Computed values

α-cristobalite SiO2(101) with 4.9 single silanols per nm², band of the bend of OH bonded to Si (mixed with the Si-O stretch of OH bonded to Si; motion of the slab's own bonds; 3 modes per cell) at the reacting site before the step O-HfBr3* + H2O → O-HfBr2(OH)* + HBr (earlier: HfBr4 binds at O-H and loses Br as HBr), 1.6 nm² cell
functional: rev-vdW-DF2
remark: such values missed their lab check in r2SCAN+rVV10; less sure, as it couples to atoms that were held
intensity-weighted harmonic frequency ΣI_iω_i/ΣI_i: 855 cm^-1